Compound  System  Method  Remark  Result
bare W(110)  surface W atom (bonded to H and 10 W, and to C of the adsorbate; level with the adsorbate-free surface's top heavy atom) beside intact adsorbed acetylacetone (enol), coverage 0.88 per nm²  RPBE ΔSCF on r2SCAN+rVV10 geometries  its lab check passed, but had no case like this  W 4f7/2 core-level binding energy (CLBE, Fermi-level reference, aligned to one measured peak) 31.29 eV; EB(W 4f7/2) − EB(substrate W 4f7/2) -0.11 eV
bare Ir(111) slab  W atom (in C4O4W; bonded to 4 C, and to 3 Ir of the surface) of the adsorbed product of the step W(CO)5* → W(CO)4* + CO* (earlier: W(CO)6 dissociates at its bond to CO), adsorbed at a surface density of 0.98 × 10¹⁴ per cm²  r2SCAN ΔSCF on r2SCAN+rVV10 geometries  its lab check passed, but had no case like this; its calibration, in a metal, may not carry over; the product may have lower forms; less sure for a transition metal in a compound  W 4f7/2 core-level binding energy (CLBE, Fermi-level reference, aligned to one measured peak) 30.96 eV
bare Mo(110) slab  W atom (in ClW; bonded to Cl, and to 4 Mo of the surface) of reacted WCl5 (split into ClW (on Mo) and 4 × Cl (on Mo)), adsorbed at a surface density of 0.89 × 10¹⁴ per cm²  r2SCAN ΔSCF on r2SCAN+rVV10 geometries  its lab check passed, but had no case like this; its calibration, in a metal, may not carry over; other products may be lower; less sure for a transition metal in a compound  W 4f7/2 core-level binding energy (CLBE, Fermi-level reference, aligned to one measured peak) 30.94 eV
pristine RuAl (110) facet  W atom (bonded to O and 4 Cl, and to 2 Ru of the surface) of intact adsorbed WOCl4, adsorbed at a surface density of 1.00 × 10¹⁴ per cm²  r2SCAN ΔSCF on r2SCAN+rVV10 geometries  its lab check passed, but had no case like this; its calibration, in a metal, may not carry over; at best metastable, as a reacted form is lower; less sure for a transition metal in a compound  W 4f7/2 core-level binding energy (CLBE, Fermi-level reference, aligned to one measured peak) 32.92 eV
orthorhombic Hf₀.₅Zr₀.₅O₂ capacitor with W(001) electrodes and 6.0 excess oxygen atoms per nm²  W atom (bonded to 1 H at 1.86 Å, 2 O at 2.16 to 2.17 Å and 6 W at 2.66 to 3.41 Å; bonded to the added H; in the electrode's outer plane that the polarization points towards) at interstitial H (0.4 Å outside the electrode's outer plane that the polarization points towards) in a stack  r2SCAN ΔSCF  atoms' shifts narrowly missed their lab check; one small model of the interface; the stack has a lower, rebuilt form  W 4f7/2 core-electron binding energy (CEBE) from the Fermi level, with one-line calibration to experiment 31.29 eV; W 4f core-electron binding energy (CEBE) minus its mean inside the electrode without the defect 0.30 eV
pristine NiAl (110) facet  W atom (bonded to 6 C) of intact adsorbed W(CO)6, adsorbed at a surface density of 1.08 × 10¹⁴ per cm²  PBEsol ΔSCF on r2SCAN+rVV10 geometries  its lab check passed, but had no case like this; its calibration, in a metal, may not carry over; at best metastable, as a reacted form is lower; less sure for a transition metal in a compound  W 4f7/2 core-level binding energy (CLBE, Fermi-level reference, aligned to one measured peak) 31.88 eV
bare CoSi2(111), ending in a Si-Co-Si trilayer  W atom (in C5O5W; bonded to 5 C, and to 2 Si and Co of the surface) of reacted W(CO)6 (split into C5O5W (on Co and Si) and CO (on Co)), coverage 0.91 per nm²  PBEsol ΔSCF on r2SCAN+rVV10 geometries  its lab check passed, but had no case like this; its calibration, in a metal, may not carry over; other products may be lower; less sure for a transition metal in a compound  W 4f7/2 core-level binding energy (CLBE, Fermi-level reference, aligned to one measured peak) 31.38 eV
W(110)/a-HfO₂/W(110) (+6.2 O/nm²)  W atom (bonded to 2 O at 2.14 to 2.23 Å and 6 W at 2.60 to 3.35 Å; in the electrode's outer plane) in a stack  LAK ΔSCF on r2SCAN geometries  atoms' shifts narrowly missed their lab check; one small model of the interface; the stack has a lower, rebuilt form  W 4f7/2 core-electron binding energy (CEBE) from the Fermi level, with one-line calibration to experiment 31.50 eV; shift in W 4f binding energy from its average over the electrode's interior tungsten atoms 0.35 eV